First-principles data

Task: estimate the HSE06 result for a Ge dopant on an Al site in Ti₆Al₂N (P3̄m1, #164) (1 in 6) (remark: doubtful: the cells may differ in a second way, such as a distortion that only some of them made, so their differences needn't come from the stated change).
Answer: density of states within about 0.4 eV of the Fermi level 0.582 states/eV per atom

Q: What does HLE17 give for MgYCu₂ (Fm3̄m, #225) (remark: doubtful: the k-mesh, or the interpolation on it, may be too coarse)?
A: The density of states within about 0.4 eV of the Fermi level is 0.729 states/eV per atom.

Task: estimate the r²SCAN result for a neutral Sb vacancy defect in Sr₂PtNSb (P4/mmm, #123) (30-atom cell).
Answer: density of states within about 0.4 eV of the Fermi level 0.256 states/eV per atom

Task: estimate the r²SCAN result for YFePd₆ (P4/mmm, #123).
Answer: density of states within about 0.4 eV of the Fermi level 0.621 states/eV per atom, spin polarisation near the Fermi level -18.34 % and largest spin moment on one atom 3.639 μB

Q: What does HSE06 give for Ni on a lattice site in body-centered cubic gold (3.12% Ni)?
A: The density of states within about 0.4 eV of the Fermi level is 0.252 states/eV per atom.

Task: estimate the PBEsol result for Cd substituting for Au in delta-AuSn (P63/mmc) (1 in 16) (remark: doubtful).
Answer: density of states within about 0.4 eV of the Fermi level 0.337 states/eV per atom

Q: What does vdW-DF3-opt1 give for Ca₂Pd₃Ga (R3̄m, #166)?
A: The density of states within about 0.4 eV of the Fermi level is 0.384 states/eV per atom.

Task: estimate the PBEsol result for a neutral Mn vacancy defect (14-fold site) in Mn₄C (Pm3̄m, #221) (40-atom cell) (remark: doubtful).
Answer: density of states within about 0.4 eV of the Fermi level 0.809 states/eV per atom and spin polarisation near the Fermi level 40.29 %

Task: estimate the MS-PBEl result for a Pt dopant on a Pd site in Sr₂Pd₂Ag (P4/mbm, #127) (1 in 12).
Answer: density of states within about 0.4 eV of the Fermi level 0.430 states/eV per atom

Task: estimate the r²SCAN result for Pt14BiSi20 (Pm) (middle pair).
Answer: density of states within about 0.4 eV of the Fermi level 0.284 states/eV per atom

Task: estimate the vdW-DF3-opt2 result for La2Rh4Ge3Si (P-4m2).
Answer: density of states within about 0.4 eV of the Fermi level 0.620 states/eV per atom

Task: estimate the PBEsol result for GdY2Ag3In3 (Amm2).
Answer: density of states within about 0.4 eV of the Fermi level 0.676 states/eV per atom, spin polarisation near the Fermi level -24.70 %, largest spin moment on one atom 6.814 μB and energy of mixing from GdAgIn and YAgIn in the P-62m structure 1.002 meV/atom

Task: estimate the r²SCAN result for a neutral Ta vacancy defect (site 3 of 3) in Ta₃Nb₂TiC₆ (P1, #1) (24-atom cell).
Answer: density of states within about 0.4 eV of the Fermi level 0.262 states/eV per atom

Q: What does HSE06 give for a neutral La vacancy (9-fold site) in La8Sn5P (I-4) (28-atom cell)?
A: The density of states within about 0.4 eV of the Fermi level is 0.412 states/eV per atom.

Q: What does PBEsol give for a neutral Sr antisite on the Nb site in Sr₃Nb₄O₁₂ (Im3̄, #204) (38-atom cell)?
A: The density of states within about 0.4 eV of the Fermi level is 0.080 states/eV per atom.

Q: What does OFR2 give for Ir substituting for Al in Cr2AlC MAX phase (P63/mmc) (1 in 8)?
A: The density of states within about 0.4 eV of the Fermi level is 0.740 states/eV per atom, the spin polarisation near the Fermi level is 9.82 %, the net spin moment of the cell is 12.58 μB and the largest spin moment on one atom is 1.041 μB.

Q: What does PBEsol give for a neutral Zn vacancy in Au6ZnGa (C2/m) (32-atom cell) (remark: doubtful)?
A: The density of states within about 0.4 eV of the Fermi level is 0.271 states/eV per atom.

Q: What does r²SCAN give for Hf₃ZrTi₂Ge₃ (Amm2, #38)?
A: The density of states within about 0.4 eV of the Fermi level is 0.559 states/eV per atom and the energy of mixing from HfTiGe and HfZrGe in the P-62m structure is 13.22 meV/atom.

Q: What does r²SCAN give for a Hf dopant on a Sc site in scandium digermanide (C2/c, #15) (1 in 10)?
A: The density of states within about 0.4 eV of the Fermi level is 0.357 states/eV per atom.

Task: estimate the PBEsol result for a Br dopant on a Se site (site 2 of 3) in a sheet of NiTa₂Se₆ (1 in 18).
Answer: density of states within about 0.4 eV of the Fermi level 0.244 states/eV per atom

Task: estimate the r2SCAN+SOC result for a neutral H interstitial defect in BaSrGa₂Al₂ (P4mm, #99) (24-atom cell).
Answer: density of states within about 0.4 eV of the Fermi level 0.281 states/eV per atom

Q: What does HSE12 give for an In dopant on a Mg site in MgHf₂Zr (P4mm, #99) (1 in 9)?
A: The density of states within about 0.4 eV of the Fermi level is 0.666 states/eV per atom.

Task: estimate the r²SCAN result for WMoCu₂Al₈ (P312, #149).
Answer: density of states within about 0.4 eV of the Fermi level 0.548 states/eV per atom

Q: What does r²SCAN give for a C dopant on a B site in Hf₄In₂BN (P3̄m1, #164) (1 in 4)?
A: The density of states within about 0.4 eV of the Fermi level is 0.333 states/eV per atom.